First-principles data

Calculations on Ge8Si7C (Cm) (-2.4% uniaxial strain along [001]) with DFT-LDA yield a lattice constant a of 12.63 Å, a lattice constant b of 3.841 Å, a lattice constant c of 12.89 Å, a density of 4.263 g/cm³, a mean distance to the nearest neighbour of 2.258 Å and a shortest distance from Ge to its first shell of neighbours of 2.025 Å.